Computed values

CdBeSe₂ (I4̄2d) by HSE06 → calculated minimum direct band gap 2.78 eV, calculated band gap with SOC 2.66 eV, D_calc 5.23 g/cc, ΔE vs. competing phases 35 meV/atom
eta-W₃Fe₃C by r2SCAN → maximum atomic magnetic moment μ_max 2.70 μB, net magnetization 1.02 T, magnitude of the spin polarisation of the Fermi-level density of states 3 %, energetic preference for ferromagnetism over the lowest-lying alternative ordering 115 meV per magnetic atom
BiSb3Te6 (R3m) by HSE06 with spin-orbit coupling where it matters → average electron effective mass 0.15 mₑ
Ag2CdSiS4 (Pc), carriers: electrons by HSE06 with spin-orbit coupling where it matters, at 300 K → m*_DOS,e (HSE06) 0.23 mₑ
TaTe₃ (Cmcm) by optB86b-vdW → cell volume per atom 26.5 A^3/atom
SrSe₃ (Aea2) by r²SCAN+rVV10 → cell volume per atom 28.3 A^3/atom
Ca₃Al₂O₆ (R3c), temperature: 300 by r2SCAN → r2SCAN-BTE phonon thermal conductivity at 300 K, maximised over all directions 1.63 W/m·K, r2SCAN-BTE orientationally averaged lattice thermal conductivity at 300 K in the isotopically pure limit 1.60 W/m·K, four-phonon contribution to the total scattering rate of heat-carrying phonons at 300 K (BTE, r2SCAN) 17.5 %, phonon mean free path at 50% cumulative lattice thermal conductivity at 300 K (BTE, r2SCAN) 9.1 nm, lattice thermal conductivity κ_a at 300 K from r2SCAN BTE calculations 1.59 W/m·K, lattice thermal cond. κ_latt ∥ b (T = 300 K, r2SCAN, Boltzmann eq.) 1.59 W/m·K
stannite Cu₂CdSiTe₄ by r2SCAN → E_form -0.23 eV per atom
YPd₂O₄ (I4₁/a) by r2SCAN → r2SCAN plasma frequency 2.80 eV, r2SCAN square-wire resistivity ρ (w = 8 nm, T = 300 K) 26.3 micro-ohm cm, ρ_ph(77 K) from Ziman's formula with r2SCAN 5.97 micro-ohm cm, Drude mean free time of electrons at 300 K from the r2SCAN functional 18.9 fs, phonon-limited (1/ρ)(dρ/dT) at T = 300 K from r2SCAN 0.359 % per K, ratio of the largest to the smallest principal resistivity calculated with r2SCAN 80.15
Cs₂PaF₇ (C2/c) by r2SCAN → bulk elastic modulus 35 GPa
FeCoSi (Pnma), (100) facet by r2SCAN → vacuum work function 4.41 eV
Mg2ZnTe3 (Cc) by r²SCAN+rVV10 → E_form -0.85 eV per atom
MgHg (Pm-3m) by the bands' velocities (r²SCAN, with PBEsol's spin-orbit correction) → unscreened plasma frequency (r2SCAN, spin-orbit corrected where applicable) 8.93 eV
TlMn2S4 (P2/m) by time-dependent r²SCAN → TDDFT principal electron energy-loss peak position 20.2 eV
NaSr₄B₃N₆ (Im3̄m), (110) facet by r2SCAN → surface formation energy 1.20 J m-2
CuTi₂O₂(PO₄)₂ (P2₁/c) by Boltzmann equation in r²SCAN+U (remark: without scattering by spins) → ratio of κ_ph along the most conductive direction to that along the least conductive (300 K, Boltzmann equation, r²SCAN+U) 1.28, κ_lat along the lowest-conductivity axis (T = 300 K, BTE, r²SCAN+U) 2.93 W/m·K, directionally averaged κ_L at 300 K (BTE, r2SCAN+U) 3.45 W/m·K, orientationally averaged lattice contribution to the thermal conductivity for a crystallite size of 20 nm at 300 K (DFT+U, r2SCAN functional) 2.3 W/m·K
Fe₃Rh (P4/mmm), (111) facet by r2SCAN → vacuum work function 4.71 eV
melilite-type Sm₂Be₂GeO₇ by r²SCAN+rVV10 → E_form -3.17 eV per atom
NOF (P21/m) by optB86b-vdW → D_calc 1.92 g/cc, ΔE vs. competing phases 6 meV/atom; vs measured: NOF (solid): density 1.719 g/cm³
NaV₂O₄ (Pmmn) by HSE06 → calculated minimum direct band gap 0.99 eV
Th₂NiIr (P2₁/m) by r2SCAN → E_form -0.76 eV per atom
V2SnC MAX phase (P63/mmc), wavelength: 555, thickness: 200 by PBEsol → minimum plasma frequency over polarization directions 3.70 eV, intermediate principal plasma energy normalized to the largest 1, reflectivity at 555 nm 47 %, −ε′/ε″ (555 nm) 0.00, CIE L* 74.3, colour coordinate a* 1
Sc₃In₅ (Cmmm), (221) facet by r2SCAN → surface formation energy 0.89 J m-2
GaAlN₂ (P3m1) by r2SCAN → r2SCAN-BTE phonon thermal conductivity at 300 K, maximised over all directions 213.34 W/m·K